Calculated properties

RhSbSe4, two-dimensional (2D) nanosheet by WC → ionization energy 5.59 eV
Ag3BiTe4 (C2/m), neutral antisite silver on the tellurium sublattice (AgTe) (next to 5 Ag and 1 Bi), 24-atom cell, chemical potentials of the pure elements by PET-OMat-S (machine-learned potential) → formation energy 1.06 eV